r2SCAN with a full core hole run on InGaZnO4 in a low-density amorphous state at 5.53 g/cm³, O atom (neighbours Ga at 1.82 Å (which has 4 O), Zn at 1.98 Å (5 O), In at 2.14 Å (4 O); 2.4 Å from the defect) at an O vacancy (charge 0; the missing O was bonded to 1 In and 2 Ga; nearest metals Ga at 1.6 Å, In at 1.7 Å, Ga at 2.5 Å, Zn at 3.0 Å and Ga at 3.5 Å), 1 eV broadening, energies calibrated against the measured ZnO peak (remark: such values missed their lab check; a learned potential made the glass) finished: onset of the O K-edge absorption (where the cross-section reaches 0.25 Mb) = 531.77 eV, centroid of the O K-edge absorption (over 528 to 548 eV) = 538.28 eV, peak energy of the O K-edge absorption (the only peak) = 535.1 eV
transition-state theory on ωB97M-V//r2SCAN+rVV10 run on OH-terminated amorphous SiO2 (4.1 OH nm⁻²), methoxo(methyl)bis(methylcyclopentadienyl)hafnium adsorbed, 1.45 nm² supercell, gas pressure 10 Pa (remark: not checked against measurements; one patch of a glass that a learned potential made; the reference surface relaxed to a lower form; the slab has a lower form) finished: log10 of the equilibrium fractional coverage by the intact molecule, ignoring reactions (250 °C) = -1.3